* Sr3Fe2SiO8 [#26]: r²SCAN+U largest atomic magnetic moment 3.77 μ_B, magnetic polarization J 0.00 T, energy of the lowest non-ferromagnetic order relative to the ferromagnetic state -308 meV per magnetic atom
* Ca4VO5 [R-3m]: r²SCAN+U+rVV10 largest atomic magnetic moment 2.23 μ_B, magnetic polarization J 0.00 T, energy of the lowest non-ferromagnetic order relative to the ferromagnetic state -88 meV per magnetic atom
* MoTcO4Cl2 [P21/m]: r²SCAN+rVV10 largest atomic magnetic moment 1.54 μ_B, magnetic polarization J 0.00 T, energy of the lowest non-ferromagnetic order relative to the ferromagnetic state -55 meV per magnetic atom
* Fe5O8 [#166]: r²SCAN largest atomic magnetic moment 3.56 μ_B, magnetic polarization J 0.33 T, magnitude of the spin polarisation of the Fermi-level density of states 100 %, energy of the lowest non-ferromagnetic order relative to the ferromagnetic state -405 meV per magnetic atom